Simulation summary

Compound; Space group; Theory; Compression modulus [GPa]
Mn12Ge5; I4/m; r²SCAN; 73
Al2 Mg1 S4; I4̄; r²SCAN+rVV10; 46
Ruddlesden–Popper Sr3V2O7; I4/mmm; r²SCAN+U; 144
Ca1 Cr1 F5; C2/c; r²SCAN+U; 81